Calculated properties

Compound  Symmetry  Case  Method  Result
YPd2Si  No. 194  Y_i^{0} defect, 32-atom supercell  PBEsol  DOS within ~0.4 eV of EF 0.512 states/eV per atom
Mg5Y6Bi  No. 71  V_Y^{0} defect (next to 2 Bi, 6 Mg and 6 Y), 24-atom supercell  HSE06  DOS within ~0.4 eV of EF 0.679 states/eV per atom
CaY2Al9  No. 166  Y_Ca^{0} defect, 48-atom supercell  HSE06  DOS within ~0.4 eV of EF 0.383 states/eV per atom
Fe7Pt  Im-3m  neutral Fe vacancy (next to 6 Fe and 2 Pt), 32-atom cell  GAM  DOS within ~0.4 eV of EF 0.738 states/eV per atom; spin polarization around the Fermi energy -64.78 %; net magnetic moment of the simulation cell (spin only) 77.94 μ_B; largest atomic spin magnetic moment 2.901 μ_B
Pt3ZrTeSe7  P3m1  Br substituting for Se (site 7 of 7), 1 in 21  HSE06+D3(BJ)  DOS within ~0.4 eV of EF 0.229 states/eV per atom
TiMo2SiC4  No. 156  O_i^{0} defect, 32-atom supercell  EV93  DOS within ~0.4 eV of EF 0.280 states/eV per atom
Fe5Pt3  No. 65  -  PBEsol  DOS within ~0.4 eV of EF 1.020 states/eV per atom; spin polarization around the Fermi energy -30.35 %; largest atomic spin magnetic moment 2.775 μ_B
Mg4La2PtCu  No. 38  -  optB88-vdW  DOS within ~0.4 eV of EF 0.617 states/eV per atom
TiVCrMn  No. 99  -  OFR2  DOS within ~0.4 eV of EF 1.163 states/eV per atom
HfTa5C6  No. 12  C_i^{0} defect, 36-atom supercell  r²SCAN+SOC  DOS within ~0.4 eV of EF 0.260 states/eV per atom
Ti3Co3NiPtAl2  No. 8  -  r2SCAN  DOS within ~0.4 eV of EF 0.600 states/eV per atom; spin polarization around the Fermi energy 23.18 %; largest atomic spin magnetic moment 1.516 μ_B; enthalpy of mixing ΔH_mix from the C2/m end members Ti3Co3Pt2Al2 and Ti3Co3Ni2Al2 -16.43 meV atom⁻¹
A15 Cr3Rh  No. 223  Cu_Rh defect, sublattice concentration 1/8  HSE06  DOS within ~0.4 eV of EF 0.820 states/eV per atom